DFT results

Compound & Space group & Case & Functional & Remark & ω_max(Γ) [1/cm] \\
\hline
InNaSe2 & R-3m, No. 166 & ε_[1-100] = +2.4%, uniaxial & revPBE+D3(BJ) & without LO-TO splitting & 214 \\
Ir3Mo & Pm-3m, No. 221 & - & PBEsol & without LO-TO splitting & 164 \\
NiHI & P63/mmc & - & PBEsol & without LO-TO splitting & 1932 \\
GaAl2AsSb2 & P3m1 & -1.5% biaxial strain in the (0001) plane & PBE & without LO-TO splitting & 347 \\